Simulation summary

Calculations on the (001) facet of Al5PRu6 [Immm, No. 71] (18.8 Å film) with hybrid DFT (HSE06) yield a WF of 4.75 eV.
With DFT (LDA), we obtain for the (11-20) facet of N2NbSc [P6_3/mmc, No. 194] (7.6 Å film) a WF of 3.53 eV.
Calculations on the (11-20) facet of Ba2BiCaO6 [R-3, No. 148] (9.2 Å film) with hybrid DFT (HSE06) yield a WF of 6.52 eV.
Calculations on the (100) facet of IrPtSi2Zr2 [Pmn2_1, No. 31] (3.9 Å film) with hybrid DFT (HSE06) yield a WF of 4.22 eV.
With hybrid DFT (HSE06), we obtain for a film, in (101) orientation, of CuIrRu (about 10 Å thick, with Ag for the outermost Cu) a WF of 4.53 eV.
Calculations on the (010) facet of NiPd3Zn2 [Cmmm, No. 65] (12.7 Å film) with HISS (remark: doubtful) yield a WF of 4.52 eV.
With DFT-PBEsol, we obtain for the (11-20) facet of InLaPdPt [R3m, No. 160] (9.2 Å film) a WF of 3.90 eV.
Calculations on the (010) surface of IrIn [C2/m] (6.7 Å film) with DFT-PBEsol yield a WF of 4.74 eV.
With PBEsol+D3(BJ), we obtain for the (110) facet of Ag2BaSb2 [P4/nmm, No. 129] (9.5 Å film) a WF of 4.03 eV.
With DFT (r2SCAN), we obtain for the (100) facet of FeLaSi3 [I4mm, No. 107] (6.2 Å film) (remark: doubtful: the cells may be in different spin or electronic states, so their differences needn't come from the stated change) a WF of 3.84 eV.
With DFT (LDA), we obtain for the (110) surface of LaCu2SnSb [P4/nmm] (8.8 Å film) (remark: doubtful: the cells may differ in a second way, such as a distortion that only some of them made, so their differences needn't come from the stated change) a WF of 4.07 eV.
With DFT (LDA), we obtain for the (101) facet of Bi3C2Sc6 [I4/mmm, No. 139] (4.3 Å film) (remark: doubtful) a WF of 3.37 eV.
With mBEEF, we obtain for the (110) surface of Ni4Si [I4/m] (3.8 Å film) a WF of 4.72 eV.
With DFT (r2SCAN), we obtain for the (10-10) surface of MgCeCu2 [P63/mmc] (3.9 Å film) a WF of 2.71 eV.
With r²SCAN+D3(BJ), we obtain for the (111) surface of Cu2P [Fm-3m] (15.6 Å film) a WF of 4.87 eV.
With hybrid DFT (HSE06), we obtain for the (11-20) facet of BaGa2Pt [R-3m, No. 166] (6.4 Å film) a WF of 3.33 eV.
With DFT-PBEsol, we obtain for the (110) facet of C6Mo2Ti3W [C2/m, No. 12] (8.6 Å film) a WF of 4.02 eV.
Calculations on the (010) facet of Ca3Pd2Sn3 [C2/m, No. 12] (11.5 Å film) with DFT-PBEsol yield a WF of 4.01 eV.
Calculations on a film, in (101) orientation, of Cu2V (about 10 Å thick ({331} on the underlying cubic axes), with Ag for the outermost Cu) with DFT (r2SCAN) (remark: doubtful) yield a WF of 4.42 eV.
With DFT-PBEsol, we obtain for the (110) surface of Ti4Al5 [I4/mmm] (18.3 Å film) a WF of 4.44 eV.
With DFT (r2SCAN), we obtain for the (001) surface of LaPdGe2 [Cmcm] (6.6 Å film) a WF of 3.79 eV.
With hybrid DFT (HSE06), we obtain for the (100) facet of CuNb2 [I4/mcm, No. 140] (12.5 Å film) a WF of 3.69 eV.
Calculations on the (10-10) facet of CuGaLa [P-62m, No. 189] (6.1 Å film) with DFT (r2SCAN) yield a WF of 2.53 eV.
Calculations on the (11-20) surface of YCuSi [P-6m2] (4.1 Å film) with DFT-PBEsol yield a WF of 3.62 eV.